Calculated properties

Compound; Symmetry; System; Method; Remark; Result
trigonal NaAlMo2O8; P-3m1; -; LC-ωPBE; -; K_0 54 GPa
tetragonal LuGa4N5; I4/m; -; PET-OMAD-S+D3(BJ) (machine-learned potential); -; "c44 153.6 GPa; Poisson's ratio (Hill) 0.248; longitudinal wave velocity of the polycrystalline aggregate 6.802 km/s; speed of sound (shear waves, polycrystal) 3.939 km/s; elastic-constant Debye temperature T_D 604.5 K"
orthorhombic IrPt; Pmma; -; r2SCAN-L; -; density of states within about 0.2 eV of the Fermi energy 1.687 states/eV per atom
monoclinic W2MoS6; Cm; -1.2% (001) biaxial strain; rVV10; without LO-TO splitting; highest optical phonon frequency at Γ 429 cm-1
Sr3OTe2; P-3m1; -; mBEEF; -; cell volume per atom 30.4 A^3/atom
hexagonal VNbCSn; P-6m2; -; r2SCAN+SOC; -; formation enthalpy -0.45 eV/atom
monoclinic Sr2SnO4; P2_1/m; P = 4 GPa; rigid-ion Morse (force field); -; cell volume per atom 16.9 A^3/atom
orthorhombic Ti2MoAlN2; Imm2; -; PBEsol; -; K_0 200 GPa
Cu2IrZn; P4/mmm; -; HSE06; without LO-TO splitting; highest optical phonon frequency at Γ 233 cm-1
In2GaAsSb2; Imm2; -; PBEsol; -; elastic-constant Debye temperature T_D 222.5 K
hexagonal Mo2Co3Pt; P-6m2; -; PBEsol; -; "density of states within about 0.2 eV of the Fermi energy 1.039 states/eV per atom; spin polarization near E_F -7.89 %; modulus of rigidity (Hill average) 91.10 GPa; Young's modulus E in the Hill approximation 244.1 GPa; c11 373.2 GPa; c12 234.6 GPa"
orthorhombic ScInN2; Pmmm; -; PBEsol; doubtful; "mean electronic dielectric constant ε_∞ 9.732; direction-averaged n(0) 3.120"
monoclinic SnSi4Ge; Cm; -; PET-OMat-S (machine-learned potential); -; cell volume per atom 23.1 A^3/atom
orthorhombic WPdCu; Cmcm; -; PBEsol; -; elastic-constant Debye temperature T_D 329.9 K
cubic TaNb6Pd; Pm-3; -; MACE-MPA-0 (machine-learned potential); -; "longitudinal wave velocity of the polycrystalline aggregate 5.001 km/s; speed of sound (shear waves, polycrystal) 2.317 km/s; elastic-constant Debye temperature T_D 296.0 K"
orthorhombic Mg3ZrTi2Pd6; Immm; -; vdW-DF2; -; density of states within about 0.4 eV of the Fermi energy 0.878 states/eV per atom
monoclinic PtNb2S4Se2; C2/m; -; HISS; -; theoretical band gap 0.00 eV
trigonal HgSiPH; P3m1; -; LDA; -; cell volume per atom 19.2 A^3/atom
tetragonal BaGaSiF; P4/nmm; -; HSE06; doubtful; density of states within about 0.2 eV of the Fermi energy 0.082 states/eV per atom
CuAgZnSiS4; I-4; -; LDA; -; theoretical band gap 0.99 eV
rhombohedral Zr3VC2N2; R-3m; -; HSE06; "not the ground state; doubtful: it includes the strain energy of another functional's geometry"; formation enthalpy -1.16 eV/atom
CuS; Pmmn; -; r2SCAN+D3(BJ); -; lowest Γ-point phonon frequency excluding acoustic modes (imaginary reported as negative) 123.4 cm-1
tetragonal CoCuSn2; I-4m2; -; r2SCAN; doubtful; formation enthalpy 0.38 eV/atom
Hg3As2I2; P-1; -; rVV10; doubtful: it relaxed to a cell whose proportions differ from the given one's by over 8%; formation enthalpy -0.22 eV/atom
wurtzite-stannite Cu2HgGeS4; Pmn2_1; -; r2SCAN; -; highest Γ-point phonon frequency of the simulation cell 385.9 cm-1
tetragonal Ga2AsP; P-4m2; 3/3 superlattice; r2SCAN; -; cell volume per atom 21.5 A^3/atom
trigonal CaZn7O8; P3m1; -; rigid-ion Morse (force field); -; cell volume per atom 12.3 A^3/atom
VP; P-6m2; -; r2SCAN+rVV10; -; "density of states within about 0.4 eV of the Fermi energy 0.427 states/eV per atom; isotropically averaged Drude plasma energy 2.305 eV; basal-plane Drude plasma energy ħω_p 1.991 eV; bare c-axis plasma frequency ω_p,c 2.830 eV; directionally averaged resistivity–mean free path product 31.61 10⁻¹⁶ Ω m²; resistivity–mean free path product in the basal plane 37.94 10⁻¹⁶ Ω m²"
rhombohedral CdZn3O4; R3m; -; PBEsol; -; cell volume per atom 12.7 A^3/atom
orthorhombic Pb5Se3Te2; Immm; P = 1 GPa; PBEsol; -; cell volume per atom 29.8 A^3/atom
SnPbAuBr7; P1; -; PBEsol; doubtful; "mean electronic dielectric constant ε_∞ 6.403; direction-averaged n(0) 2.530"
trigonal WTaNb2C2; P3m1; -; r2SCAN; -; "density of states within about 0.2 eV of the Fermi energy 0.336 states/eV per atom; isotropically averaged Drude plasma energy 4.475 eV; basal-plane Drude plasma energy ħω_p 4.341 eV; bare c-axis plasma frequency ω_p,c 4.733 eV; directionally averaged resistivity–mean free path product 14.59 10⁻¹⁶ Ω m²; resistivity–mean free path product in the basal plane 15.10 10⁻¹⁶ Ω m²"